RPBE//rev-vdW-DF2 run on Al(Me-amd) adsorbed on Ru(10-11), Me-amd: N,N'-dimethylacetamidinate (remark: the same calculation in rev-vdW-DF2 missed its lab check) finished: energy of formation from Al(s), CH4(g), NH3(g) and H2(g) = 3.51 eV
HSE06-D3(BJ)//r²SCAN+rVV10 run on 4H-SiC (0001) surface with all dangling bonds capped by H, neutral Ge atom on Si's site, A = 0.98 nm² per surface cell (remark: r2SCAN+rVV10 missed its lab check) finished: segregation energy from the fifth atomic layer to the top atomic layer (negative if favourable) = -0.21 eV, segregation energy E_seg in the third atomic layer relative to the fifth (negative if favourable) = 0.02 eV
RPBE//r²SCAN+rVV10 run on fluorinated α-phase Al2O3(0001) with 15.3 F per square nanometre, reaction Al(acac)* + 2 F* → Al vacancy + AlF2(acac)(g) at a top Al atom (originally bonded to 3 O and 3 F), surface area of 1.37 nm² per cell (remark: not checked against measurements) finished: energy change on desorption of the etch product = -0.87 eV
ωB97M-V/C-PCM//B3LYP-D4 run on Ge–Sn bond oxidation in GeF3-SnH3 (GeSn cluster model) by aqueous H2O2, extra explicit H2O: 3, etchant: 1 mol/L, reaction type: multistep oxidation (remark: this method missed its lab check; the vibrations don't confirm a saddle) finished: Gibbs free energy of the first transition state (Sn-O bond formation) relative to the separated reactants at 25 °C = 40.4 kJ mol⁻¹